Relaxed structures from a DFT study of the ligand transfer F* + HCl → Cl* + HF, which hands Cl to a top Hf atom (originally bonded to 5 F and 1 O) on amorphous HfO2 with 6.7 F per nm²

They can include metastable forms and reference structures, such as a clean host or a free molecule. Learned potentials proposed many of the starting structures, and made any amorphous part.

A slab (ClF8H7Hf28O55), relaxed in r2SCAN+rVV10 with the first 49 atoms held:
99
Lattice="11.0452 0 0 -0.3012 10.8186 0 0 0 27.5" pbc="T T F"
H 3.936 6.808 6
O 4.147 7.473 6.655
H 0.503 1.544 7.021
H 2.618 3.776 7.005
O 1.034 0.885 7.479
O 1.971 3.436 7.627
H 6.892 8.544 7.691
O 1.544 9.102 7.869
O 9.528 8.735 8.066
Hf 3.057 7.979 8.209
H 4.377 10.627 8.22
O 2.018 6.307 8.3
O 4.565 9.685 8.312
O 6.901 8.257 8.61
Hf -0.088 9.996 8.559
O 10.165 4.413 8.75
Hf 2.333 1.742 8.914
O 4.261 1.958 8.916
Hf 1.026 4.792 8.981
H 6.879 6.044 8.958
O 9.872 0.572 9.287
O 6.962 5.309 9.578
O 7.571 2.533 9.751
Hf 8.725 8.243 9.782
O 1.72 0.124 9.932
Hf 5.617 9.168 10.042
O 1.548 3.061 10.13
Hf 8.717 4.309 10.109
O 3.958 7.954 10.117
Hf 5.618 2.347 10.356
O 9.403 6.454 10.389
O 10.53 9.066 10.431
O 5.564 0.263 10.567
Hf 8.797 1.012 10.78
O 7.66 9.826 10.836
O 0.983 5.385 10.872
O 5.046 4.194 10.951
O 6.887 7.56 10.973
O 9.74 2.813 11.215
Hf 6.206 5.764 11.69
O 1.466 8.172 11.661
Hf 0.733 10.249 11.7
Hf -0.152 6.857 11.828
Hf 0.517 3.438 11.92
O 7.726 4.499 11.956
O 4.279 2.079 12.061
O 6.846 1.814 12.203
Hf 3.387 7.977 12.179
O 5.192 9.052 12.168
O 9.967 0.186 12.254
O 0.995 1.505 12.344
O 4.187 6.147 12.362
O 10.29 5.048 12.607
O 2.793 10.202 12.583
Hf 5.138 0.305 12.658
Hf 7.385 8.707 12.738
Hf 4.019 3.966 12.794
O 9.407 8.123 12.804
O 2.037 4.139 13.181
O 6.856 6.837 13.393
O 6.687 10.447 13.516
Hf 7.367 3.166 13.626
O 5.763 4.367 13.655
O 0.434 9.902 13.72
O 0.393 6.868 13.929
Hf 10.762 1.077 13.982
O -0.045 3.158 14.237
O 2.966 8.102 14.23
O 8.813 1.784 14.299
O 3.766 2.786 14.521
O 4.451 0.149 14.589
Hf 10.283 5.138 14.589
O 8.294 4.737 14.752
Hf 10.139 8.611 14.753
Hf 2.226 10.118 14.766
O 7.89 8.683 14.902
O 1.544 1.209 15.013
Hf 1.898 3.341 15.119
Hf 7.879 0.206 15.162
O 6.444 1.804 15.168
Hf 7.494 6.614 15.249
O 9.578 10.525 15.323
O 3.3 5.23 15.409
Hf 1.897 6.873 15.405
O 9.482 6.824 15.614
F 5.478 7.173 15.748
O 0.831 5.044 15.836
Hf 4.549 1.674 15.943
O 0.947 8.629 15.86
F 3.271 0.033 16.628
F 5.184 3.648 16.662
Hf 4.622 5.585 16.798
F 2.832 2.694 16.869
F 6.77 5.629 16.928
F 3.176 7.157 17.03
F 6.997 10.695 17.086
H 6.337 0.556 17.622
F 5.507 1.125 17.825
Cl 4.156 5.282 19.076
